zinc-blende SiGe (space group F-43m), -1.2% uniaxial strain along [001]
functional: r²SCAN
volume: 21.2 Å³/atom

Ni4Se (space group P-421c)
functional: PBEsol
volume: 11.7 Å³/atom

Ge1 O12 Sn1 W2 Zn2 (space group P$\bar{3}$)
functional: PBEsol
volume: 10.7 Å³/atom

Mg6 S2 Se1 Te3 (space group P31m), +1% isotropic strain within the (0001) plane
functional: HSE06
volume: 28.7 Å³/atom